Computed values

With LAK ΔSCF on r2SCAN geometries, we obtain for a Pt atom (bonded to 9 Pt at 2.67 to 2.92 Å and 1 Hf at 3.44 Å; in the electrode's outer plane) in a stack of Pt(111)/a-HfO2/Pt(111) (remark: atoms' shifts narrowly missed their lab check; one small model of the interface; the stack has a lower, rebuilt form) a Pt 4f binding energy shift relative to the average peak position in the electrode interior of -0.11 eV.